DFT results

formula & symmetry & case & functional & remark & result \\
\hline
RbErZnSe3 & Cmcm & temperature: 300 & Boltzmann equation in PET-OMat, on a structure that the potential relaxed and DFT didn't & - & mean lattice thermal conductivity at 300 K by the Boltzmann equation in a learned potential 0.99 W/(m K); lattice thermal conductivity in its best direction at 300 K by the Boltzmann equation in a learned potential 1.66 W/(m K); lattice thermal conductivity in its worst direction at 300 K by the Boltzmann equation in a learned potential 0.33 W/(m K); ratio of the best direction's lattice thermal conductivity to the worst's at 300 K by the Boltzmann equation in a learned potential 4.99; mean lattice thermal conductivity with one isotope of each element at 300 K by the Boltzmann equation in a learned potential 1.00 W/(m K); mean width of the phonons, as a share of their frequency, at 300 K by the Boltzmann equation in a learned potential 3.47 % \\
Bi₂CuFeO₆ & R3 & temperature: 300 & Boltzmann equation in PET-OMat, on a structure that the potential relaxed and DFT didn't & without scattering by spins & mean lattice thermal conductivity at 300 K by the Boltzmann equation in a learned potential 3.43 W/(m K); lattice thermal conductivity in its best direction at 300 K by the Boltzmann equation in a learned potential 3.43 W/(m K); lattice thermal conductivity in its worst direction at 300 K by the Boltzmann equation in a learned potential 3.43 W/(m K); ratio of the best direction's lattice thermal conductivity to the worst's at 300 K by the Boltzmann equation in a learned potential 1.00; mean lattice thermal conductivity with one isotope of each element at 300 K by the Boltzmann equation in a learned potential 3.43 W/(m K); lattice thermal conductivity along a at 300 K by the Boltzmann equation in a learned potential 3.43 W/(m K) \\
In6S7 & P21/m & temperature: 300 & Boltzmann equation in PET-MAD, on a structure that the potential relaxed and DFT didn't & - & mean lattice thermal conductivity at 300 K by the Boltzmann equation in a learned potential 0.82 W/(m K); lattice thermal conductivity in its best direction at 300 K by the Boltzmann equation in a learned potential 1.33 W/(m K); lattice thermal conductivity in its worst direction at 300 K by the Boltzmann equation in a learned potential 0.53 W/(m K); ratio of the best direction's lattice thermal conductivity to the worst's at 300 K by the Boltzmann equation in a learned potential 2.49; mean lattice thermal conductivity with one isotope of each element at 300 K by the Boltzmann equation in a learned potential 0.82 W/(m K); mean width of the phonons, as a share of their frequency, at 300 K by the Boltzmann equation in a learned potential 5.40 % \\
Ca4HgSe5 & R3m & temperature: 300 & Boltzmann equation in PET-MAD, on a structure that the potential relaxed and DFT didn't & - & mean lattice thermal conductivity at 300 K by the Boltzmann equation in a learned potential 1.61 W/(m K); lattice thermal conductivity in its best direction at 300 K by the Boltzmann equation in a learned potential 2.07 W/(m K); lattice thermal conductivity in its worst direction at 300 K by the Boltzmann equation in a learned potential 0.68 W/(m K); ratio of the best direction's lattice thermal conductivity to the worst's at 300 K by the Boltzmann equation in a learned potential 3.06; mean lattice thermal conductivity with one isotope of each element at 300 K by the Boltzmann equation in a learned potential 1.63 W/(m K); mean width of the phonons, as a share of their frequency, at 300 K by the Boltzmann equation in a learned potential 4.07 % \\
Sr₃AlP₃ & Cmce & temperature: 300 & Boltzmann equation in PET-MAD, on a structure that the potential relaxed and DFT didn't & - & mean lattice thermal conductivity at 300 K by the Boltzmann equation in a learned potential 2.14 W/(m K); mean lattice thermal conductivity with one isotope of each element at 300 K by the Boltzmann equation in a learned potential 2.14 W/(m K); mean width of the phonons, as a share of their frequency, at 300 K by the Boltzmann equation in a learned potential 2.48 %; share of the lattice thermal conductivity that is tunnelling between modes at 300 K by the Boltzmann equation in a learned potential 10.38 %; share of the heat-carrying phonons' scattering that is by four-phonon collisions at 300 K by the Boltzmann equation in a learned potential 6.1 %; free path beyond which half of the heat is carried at 300 K by the Boltzmann equation in a learned potential 40.7 nm \\
Ba5Pa3O12 & P-62m & temperature: 300, grain: 20 & Boltzmann equation in PET-OMat, on a structure that the potential relaxed and DFT didn't & without scattering by electrons or spins; metallic, and in good metals electrons carry most of the heat; the lattice part leaves out scattering by electrons, so may be too high & mean lattice thermal conductivity at 300 K by the Boltzmann equation in a learned potential 2.61 W/(m K); lattice thermal conductivity in its best direction at 300 K by the Boltzmann equation in a learned potential 4.57 W/(m K); lattice thermal conductivity in its worst direction at 300 K by the Boltzmann equation in a learned potential 1.63 W/(m K); ratio of the best direction's lattice thermal conductivity to the worst's at 300 K by the Boltzmann equation in a learned potential 2.81; mean lattice thermal conductivity with one isotope of each element at 300 K by the Boltzmann equation in a learned potential 2.61 W/(m K); lattice thermal conductivity along a at 300 K by the Boltzmann equation in a learned potential 1.63 W/(m K) \\
Y3In2Ga3O12 & Ia-3d & temperature: 300 & Boltzmann equation in PET-MAD, on a structure that the potential relaxed and DFT didn't & - & mean lattice thermal conductivity at 300 K by the Boltzmann equation in a learned potential 6.02 W/(m K); lattice thermal conductivity in its best direction at 300 K by the Boltzmann equation in a learned potential 6.02 W/(m K); lattice thermal conductivity in its worst direction at 300 K by the Boltzmann equation in a learned potential 6.02 W/(m K); ratio of the best direction's lattice thermal conductivity to the worst's at 300 K by the Boltzmann equation in a learned potential 1.00; mean lattice thermal conductivity with one isotope of each element at 300 K by the Boltzmann equation in a learned potential 6.03 W/(m K); mean width of the phonons, as a share of their frequency, at 300 K by the Boltzmann equation in a learned potential 1.72 % \\
Ca₂BeN₂ & I4/mmm & temperature: 300 & Boltzmann equation in PET-MAD, on a structure that the potential relaxed and DFT didn't & - & mean lattice thermal conductivity at 300 K by the Boltzmann equation in a learned potential 14.27 W/(m K); lattice thermal conductivity in its best direction at 300 K by the Boltzmann equation in a learned potential 15.27 W/(m K); lattice thermal conductivity in its worst direction at 300 K by the Boltzmann equation in a learned potential 12.27 W/(m K); ratio of the best direction's lattice thermal conductivity to the worst's at 300 K by the Boltzmann equation in a learned potential 1.25; mean lattice thermal conductivity with one isotope of each element at 300 K by the Boltzmann equation in a learned potential 14.78 W/(m K); mean width of the phonons, as a share of their frequency, at 300 K by the Boltzmann equation in a learned potential 1.23 % \\